First-principles data

rhombohedral Sc2Se2Te [R-3m], nanosheet, 2 layers by rev-vdW-DF2 -> valence band maximum below the vacuum level 5.81 eV